DFT results

the N-for-C substitution in the near-interface region of the SiO₂/4H-SiC(112̄0) stack (2.4 Å from interface 1, 4H-SiC side) was studied in HISS (remark: one site in one model; the same calculation in HSE06 missed its lab check), where its (+1/0) charge transition level above the VBM of 4H-SiC equals 1.89 eV and its (0/-1) charge transition level above the VBM of 4H-SiC equals 2.40 eV.